Calculated properties

MS0 predicts that orthorhombic FeTi2Si2 in #71 (+4.5% shear strain between [001] and [010]) has a DOS within ~0.2 eV of EF of 0.694 states/eV per atom. r2SCAN+rVV10 gives monoclinic NaAuTe2 in #12 (+2% biaxial strain in the (001) plane, other dimensions held) a DOS within ~0.2 eV of EF of 0.167 states/eV per atom and a Fermi velocity averaged over the Fermi surface of 8.353 10⁵ m/s.